r2SCAN+rVV10 with HSE06 band edges run on Hf(10-10)/BaGeF6(01-12) stack (remark: this method failed a lab check: a barrier's change between two metals on one substrate) finished: barrier height ΦBn = 1.28 eV, barrier height ΦBp = 7.28 eV
r2SCAN+rVV10 with HSE06 band edges run on monolayer PtTe2 on Mg(0001) (remark: this method failed a lab check: a barrier's change between two contacts, against spectra) finished: barrier height ΦBn = 0.845 eV, barrier height ΦBp = -0.194 eV
r2SCAN+rVV10 with HSE06 band edges run on P63/mcm Ti5Si3(10-10) on P-4m2 HgCdTe2(100) [zincblende (110)], fit 2 (remark: this method failed a lab check: a barrier's change between two metals on one substrate) finished: barrier height ΦBn = -0.390 eV, barrier height ΦBp = 0.823 eV
r2SCAN+rVV10 with HSE06 band edges run on Al(100)/FeSi(100) stack (remark: this method failed a lab check: a barrier's change between two metals on one substrate) finished: barrier height ΦBn = 0.781 eV, barrier height ΦBp = 0.675 eV
r2SCAN+rVV10 with HSE06 band edges run on PbF2(110)–Rh(001) interface finished: barrier height ΦBn = 2.53 eV
r2SCAN+rVV10 with HSE06 band edges run on Au(111)/CsCuO(110) stack (remark: this method failed a lab check: a barrier's change between two metals on one substrate) finished: barrier height ΦBn = 1.57 eV, barrier height ΦBp = 0.619 eV
r2SCAN+rVV10 with HSE06 band edges run on Hf(10-11)/ε-GaSe(0001) stack, lattice match 2 (remark: this method failed a lab check: a barrier's change between two metals on one substrate) finished: barrier height ΦBn = 0.992 eV, barrier height ΦBp = 0.788 eV
r2SCAN+rVV10 with HSE06 band edges run on Cu3Au(111)/Mg4Ta2O9(0001) stack (remark: this method failed a lab check: a barrier's change between two metals on one substrate) finished: barrier height ΦBn = 3.66 eV, barrier height ΦBp = 2.22 eV
r2SCAN+rVV10 with HSE06 band edges run on Pm-3m SmRh(100) on C2/m Gd3BiO3(20-1) (remark: this method failed a lab check: a barrier's change between two metals on one substrate; 4f levels left out) finished: barrier height ΦBn = 0.951 eV, barrier height ΦBp = -0.329 eV
r2SCAN+rVV10 with HSE06 band edges run on Pd(111)/Ta2O5(100) stack (remark: this method failed a lab check: a barrier's change between two metals on one substrate) finished: barrier height ΦBn = 1.00 eV, barrier height ΦBp = 3.68 eV
r2SCAN+rVV10 with HSE06 band edges run on BeAl2O4(100)–Na(110) interface finished: barrier height ΦBn = 4.46 eV
r2SCAN+rVV10 with HSE06 band edges run on PrMg(110)/CoAl2O4(110) stack (remark: this method failed a lab check: a barrier's change between two metals on one substrate; 4f levels left out) finished: barrier height ΦBn = 2.22 eV, barrier height ΦBp = 2.87 eV